Computed values

Compound & Space group & System & Method & Remark & Result \\
\hline
Ge2SiSn & Pm & +1% [010] uniaxial strain & r2SCAN & - & atomic volume 25.1 Å³ per atom \\
CaAuCuSi2 & I-4m2 & on the lattice of CaNiCuSi2 & r2SCAN & - & out-of-plane (c-axis) ρλ product 11.51 10⁻¹⁶ Ω m² \\
Cu2GaO4Sc & P-3m1 & - & PBEsol & - & electron effective mass m* 0.47 mₑ \\
rock-salt AlN & - & (110)-plane biaxial strain: -1% & PBEsol+D3 & - & E(ε) − E(0) 3.671 meV/atom; average in-plane normal stress (+ tensile, − compressive) -7.338 GPa \\
Al3InSb4 & P-43m & at 1 gigapascals & evGW0@r2SCAN & - & computed minimum direct energy gap 1.541 eV \\
AlBa2O6Ta & Fm-3m & - & GW (G₀W₀@r2SCAN) & - & computed bandgap energy 5.46 eV \\
IrNiSi & P4_2/mmc & - & MACE-MPA-0 (machine-learned potential) & - & K0 192 GPa \\
Al3GaSb2Bi2 & Fmm2 & -3% uniaxial strain along [010] & r2SCAN & without LO-TO splitting & highest optical phonon frequency at Γ 327 cm^-1 \\
GaP & I4/m & at 1 gigapascals & HSE06 & - & N(E) within ~0.2 eV of EF 0.305 states/eV per atom \\
CaMgSe2 & Cmcm & - & r2SCAN & - & ΔHf -1.81 eV per atom \\
tetragonal scheelite BiO4V & - & -1% [001] uniaxial strain & r2SCAN & - & computed bandgap energy 2.39 eV \\
LaOsSi3 & I4mm & at the lattice parameters of LaFeSi3 & r2SCAN & without LO-TO splitting & highest optical phonon frequency at Γ 429 cm^-1 \\
KCdSbI5Br & P1 & - & optB88-vdW & - & atomic volume 41.8 Å³ per atom \\
PbCd2S2Se & Cmc21 & - & r2SCAN & - & reciprocal of the direction-averaged inverse hole effective mass 1.183 mₑ \\
MgSe3Te2Zn4 & R3m & (0001)-plane biaxial strain: -2% & PBEsol & - & atomic volume 24.7 Å³ per atom \\
AlAu2Cu9 & P-3m1 & - & WC & - & N(E) within ~0.4 eV of EF 0.302 states/eV per atom \\
Cl6Cs2LiTl & Fm-3m & (001)-plane biaxial strain: +1% & PBEsol & - & frequency of the lowest Γ-point optical mode (negative values denote imaginary frequencies) 34.47 cm^-1; mean electronic dielectric constant ε∞ 3.518; polarization-averaged long-wavelength refractive index 1.875 \\
BiF6Li & P312 & - & MS2 & - & computed bandgap energy 3.49 eV \\
ClF4NO & I4cm & at 1.5 gigapascals & r2SCAN+D3(BJ) & - & ΔV/V0 -5.637 % \\
Au3Pt2 & R-3m & (0001)-plane biaxial strain: -1% & EAM (force field) & - & E(ε) − E(0) 2.580 meV/atom; average in-plane normal stress (+ tensile, − compressive) -2.379 GPa \\
Ba2HN2 & C2/c & (001)-plane biaxial strain: +1% & SevenNet-0 (machine-learned potential) & without LO-TO splitting & highest optical phonon frequency at Γ 1330 cm^-1 \\
In3GaSe3S & Cm & - & SevenNet-0+D3(BJ) (machine-learned potential) & - & K0 30 GPa \\
AcNa2S2Te2Y & P2/m & - & HSE06 & doubtful: it includes the strain energy of another functional's geometry & ΔHf -1.71 eV per atom \\
F6FeTa & Fm-3m & -1% [001] uniaxial strain & r2SCAN & doubtful: the run may have ended in a false, metastable or unconverged electronic or spin state; without LO-TO splitting & highest optical phonon frequency at Γ 593 cm^-1 \\